Calculated properties

bare Ru(0001) surface, MoCl5 adsorbed on a full inhibitor layer of butanethiol (bound by BuSH → C4H9S* + ½ H2; 5.7 per nm²), less one molecule per cell,, A = 1.57 nm² per cell
functional: optB88-vdW//r²SCAN+rVV10
remark: not checked against measurements; it binds more strongly between the inhibitors; the adsorbed precursor is ionized, so this holds only at about one per cell
E_ads of the molecule (negative = bound): -1.95 eV